Computed values

Task: estimate the DFT (r2SCAN) result for CuTa3Se6 (Cmc21, #36).
Answer: density 8.36 g/cc, signed distance to the hull of all other phases (positive above) 5 meV per atom, cohesive energy (E_coh) 5.13 eV/atom and N(E_F) 0.51 per eV per atom

Q: What does r²SCAN+U give for HeCoF3 (P-6, #174)?
A: The density is 3.28 g/cc and the signed distance to the hull of all other phases (positive above) is 37 meV per atom.

Q: What does DFT (r2SCAN) give for RbFeF4 (P4/mmm)?
A: The density is 3.74 g/cc, the signed distance to the hull of all other phases (positive above) is 14 meV per atom and the cohesive energy (E_coh) is 4.29 eV/atom.

Task: estimate the r²SCAN+rVV10 result for HfTeSe (P3m1, #156).
Answer: density 7.60 g/cc, signed distance to the hull of all other phases (positive above) 8 meV per atom and cohesive energy (E_coh) 5.22 eV/atom

Q: What does DFT (r2SCAN) give for orthorhombic-II hafnium oxide?
A: The density is 11.83 g/cc, the signed distance to the hull of all other phases (positive above) is 113 meV per atom and the cohesive energy (E_coh) is 7.74 eV/atom.
In experiments on HfO2 (monoclinic, P21/c), the cohesive energy is 7.6959 eV per atom (0 K). In experiments on HfO2 (phase not stated), the density is 10.2 g/cm³.

Q: What does DFT (r2SCAN) give for Zr3Ti2Si3 (P63/mcm, #193)?
A: The density is 5.38 g/cc, the cohesive energy (E_coh) is 5.95 eV/atom and the N(E_F) is 0.431 per eV per atom.

Task: estimate the DFT (r2SCAN) result for Rb4NiO3 (Cc, #9).
Answer: density 4.08 g/cc, signed distance to the hull of all other phases (positive above) 45 meV per atom and cohesive energy (E_coh) 3.18 eV/atom

Task: estimate the r²SCAN+rVV10 result for NaMg3AlS5 (P1, #1).
Answer: density 2.65 g/cc and cohesive energy (E_coh) 4.09 eV/atom

Task: estimate the r²SCAN+rVV10 result for TcOCl2·2H2O (C2/m, #12).
Answer: density 2.94 g/cc, signed distance to the hull of all other phases (positive above) 45 meV per atom, cohesive energy (E_coh) 3.84 eV/atom and N(E_F) 0.10 per eV per atom

Task: estimate the DFT (r2SCAN) result for RhP3H6 (R-3c, #167).
Answer: density 3.38 g/cc, signed distance to the hull of all other phases (positive above) 141 meV per atom and cohesive energy (E_coh) 3.09 eV/atom

Task: estimate the DFT-PBE result for trirutile lithium hexafluorogermanate.
Answer: density 3.41 g/cc, signed distance to the hull of all other phases (positive above) -107 meV per atom and cohesive energy (E_coh) 4.27 eV/atom

Q: What does DFT (r2SCAN) give for Ta3BeB8 (Fmm2, #42)?
A: The density is 9.92 g/cc, the signed distance to the hull of all other phases (positive above) is 108 meV per atom, the cohesive energy (E_coh) is 6.94 eV/atom and the N(E_F) is 0.19 per eV per atom.

Task: estimate the DFT-PBE result for Rb2NiO2 (I4/mmm, #139).
Answer: density 3.66 g/cc, signed distance to the hull of all other phases (positive above) -49 meV per atom and cohesive energy (E_coh) 3.64 eV/atom

Task: estimate the DFT-PBE result for K2TiS3 (Cmc21, #36).
Answer: density 2.25 g/cc, signed distance to the hull of all other phases (positive above) -128 meV per atom and cohesive energy (E_coh) 4.09 eV/atom

Task: estimate the DFT-PBE result for MgZr2Cu3 (P-3m1, #164).
Answer: density 6.51 g/cc, cohesive energy (E_coh) 4.22 eV/atom and N(E_F) 0.84 per eV per atom

Task: estimate the DFT (r2SCAN) result for Ag3F4 (P21/c, #14).
Answer: density 6.41 g/cc, signed distance to the hull of all other phases (positive above) 7 meV per atom and cohesive energy (E_coh) 2.97 eV/atom

Q: What does r²SCAN+rVV10 give for KTiF4 (Cmcm, #63)?
A: The density is 2.93 g/cc, the signed distance to the hull of all other phases (positive above) is -13 meV per atom and the cohesive energy (E_coh) is 5.11 eV/atom.

Q: What does DFT-PBEsol give for La2PtSi2 (C2/m, #12)?
A: The density is 7.73 g/cc and the N(E_F) is 0.57 per eV per atom.

Q: What does DFT (r2SCAN) give for Mn3Ru3BAs2 (P-62m, #189)?
A: The density is 8.84 g/cc, the signed distance to the hull of all other phases (positive above) is 250 meV per atom, the cohesive energy (E_coh) is 4.64 eV/atom and the N(E_F) is 0.64 per eV per atom.

Q: What does DFT (r2SCAN) give for CeGd2Au2 (Pbam, #55)?
A: The density is 10.61 g/cc, the signed distance to the hull of all other phases (positive above) is 50 meV per atom, the cohesive energy (E_coh) is 4.43 eV/atom and the N(E_F) is 0.96 per eV per atom.

Q: What does DFT (r2SCAN) give for Zr3NbO8 (I-42m, #121)?
A: The density is 6.09 g/cc, the signed distance to the hull of all other phases (positive above) is 61 meV per atom and the cohesive energy (E_coh) is 7.30 eV/atom.

Task: estimate the DFT (r2SCAN) result for KCaSb (Pnma, #62) (spin polarisation off).
Answer: density 3.08 g/cc and cohesive energy (E_coh) 2.82 eV/atom

Task: estimate the r²SCAN+rVV10 result for W2Te3Se (R3m, #160).
Answer: density 9.30 g/cc, signed distance to the hull of all other phases (positive above) 37 meV per atom and cohesive energy (E_coh) 4.70 eV/atom

Task: estimate the DFT (r2SCAN) result for MnIr3Pt2Cu2 (P4mm, #99).
Answer: density 17.33 g/cc, signed distance to the hull of all other phases (positive above) 72 meV per atom, cohesive energy (E_coh) 5.65 eV/atom and N(E_F) 0.64 per eV per atom